Computed values

InBi<sub>4</sub>Se<sub>7</sub> (P-3m1, No. 164), neutral Bi monovacancy (site 1 of 2), periodic cell with 36 atoms by HSE06+D3(BJ) (remark: doubtful: the average over energy may be far from the value at the Fermi level itself, and can even change the other way) → density of states N(E) averaged over approximately E<sub>F</sub> ± 0.4 eV 0.041 states/eV per atom
WRh2 (Fmmm) by LDA → density of states N(E) averaged over approximately E<sub>F</sub> ± 0.4 eV 0.817 states/eV per atom
Pd<sub>3</sub>Al (I4/mcm, No. 140) by r2SCAN → density of states N(E) averaged over approximately E<sub>F</sub> ± 0.4 eV 0.518 states/eV per atom
AlB2-type TaB2 (P6/mmm) by r²SCAN+SOC → density of states N(E) averaged over approximately E<sub>F</sub> ± 0.4 eV 0.301 states/eV per atom
Sc<sub>2</sub>Pd<sub>2</sub>Ag (P4/mbm, No. 127), neutral Sc monovacancy, periodic cell with 30 atoms by HSE06 → density of states N(E) averaged over approximately E<sub>F</sub> ± 0.4 eV 0.447 states/eV per atom
BaRh6Si4 (P-6m2) by r²SCAN+D3(BJ)-ATM+SOC → density of states N(E) averaged over approximately E<sub>F</sub> ± 0.4 eV 0.343 states/eV per atom
MnCoGa<sub>2</sub> (P4/mmm, No. 123) by r2SCAN (remark: doubtful) → density of states N(E) averaged over approximately E<sub>F</sub> ± 0.4 eV 0.502 states/eV per atom, degree of spin polarisation around E<sub>F</sub> -12.04 %, largest atomic spin magnetic moment 3.377 μ_B
Sc<sub>2</sub>PdGa<sub>3</sub> (P6<sub>3</sub>/mmc, No. 194) by LDA → density of states N(E) averaged over approximately E<sub>F</sub> ± 0.4 eV 0.792 states/eV per atom
Sr<sub>6</sub>RhPt (P-31c, No. 163), Ag dopant on a Pt site, substituted fraction x = 1/4 by PBEsol → density of states N(E) averaged over approximately E<sub>F</sub> ± 0.4 eV 0.634 states/eV per atom
MgRh2Al (Fm-3m), neutral O interstitial, 32-atom cell by r2SCAN → density of states N(E) averaged over approximately E<sub>F</sub> ± 0.4 eV 0.276 states/eV per atom
Pt<sub>9</sub>Sn<sub>2</sub>Bi (P4/mmm, No. 123) by PBEsol → density of states N(E) averaged over approximately E<sub>F</sub> ± 0.4 eV 0.507 states/eV per atom
Nb<sub>14</sub>WFe (P4/mmm, No. 123), neutral Nb monovacancy (site 1 of 5), periodic cell with 32 atoms by HSE06 → density of states N(E) averaged over approximately E<sub>F</sub> ± 0.4 eV 0.912 states/eV per atom
GdSn<sub>3</sub> (P4/mmm, No. 123) by LDA (VWN) → density of states N(E) averaged over approximately E<sub>F</sub> ± 0.4 eV 0.937 states/eV per atom, largest atomic spin magnetic moment 6.855 μ_B
MnNiN<sub>2</sub> (I-42d, No. 122), Zn dopant on a Ni site, substituted fraction x = 1/8 by PBEsol → density of states N(E) averaged over approximately E<sub>F</sub> ± 0.4 eV 0.677 states/eV per atom
La<sub>2</sub>PtAs<sub>2</sub> (P6<sub>3</sub>/mmc, No. 194), P dopant on an As site (6-fold site), substituted fraction x = 1/12 by HSE06 → density of states N(E) averaged over approximately E<sub>F</sub> ± 0.4 eV 0.145 states/eV per atom
Ba5La3S8 (R-3m), Cl substituting for S (next to 4 Ba and 2 La), 1 in 16 by PBEsol → density of states N(E) averaged over approximately E<sub>F</sub> ± 0.4 eV 0.388 states/eV per atom
NbFeB4 (P6/mmm), Ru substituting for Fe, 1 in 4 by HISS → density of states N(E) averaged over approximately E<sub>F</sub> ± 0.4 eV 0.202 states/eV per atom
TaW<sub>3</sub>S<sub>4</sub>Se<sub>4</sub> (Imm2, No. 44) by vdW-DF3-opt1 → density of states N(E) averaged over approximately E<sub>F</sub> ± 0.4 eV 0.290 states/eV per atom
Sc<sub>3</sub>RhNi<sub>2</sub>SiGe<sub>2</sub> (Amm2, No. 38) by LDA → density of states N(E) averaged over approximately E<sub>F</sub> ± 0.4 eV 0.541 states/eV per atom
Hf2TiNbN4 (I-4m2), neutral Hf vacancy (site 1 of 2), 32-atom cell by HSE06 → density of states N(E) averaged over approximately E<sub>F</sub> ± 0.4 eV 0.306 states/eV per atom
Ti6ZnBi (P-6m2), neutral Ti vacancy (site 1 of 2), 24-atom cell by HISS → density of states N(E) averaged over approximately E<sub>F</sub> ± 0.4 eV 0.634 states/eV per atom
Mo<sub>2</sub>GaC MAX phase, Bi dopant on a Mo site, substituted fraction x = 1/16 by HSE06 → density of states N(E) averaged over approximately E<sub>F</sub> ± 0.4 eV 0.448 states/eV per atom
Ti<sub>3</sub>CrC<sub>4</sub> (R-3m, No. 166), neutral C monovacancy (next to 3 Cr and 3 Ti), periodic cell with 32 atoms by PBEsol → density of states N(E) averaged over approximately E<sub>F</sub> ± 0.4 eV 0.371 states/eV per atom, degree of spin polarisation around E<sub>F</sub> 13.50 %, total magnetic moment per cell 1.031 μ_B, largest atomic spin magnetic moment 0.952 μ_B
ZrNi4Ag (F-43m), neutral Zr vacancy, 24-atom cell by r²SCAN+rVV10 → density of states N(E) averaged over approximately E<sub>F</sub> ± 0.4 eV 0.871 states/eV per atom, degree of spin polarisation around E<sub>F</sub> -38.99 %, total magnetic moment per cell 5.393 μ_B, largest atomic spin magnetic moment 0.408 μ_B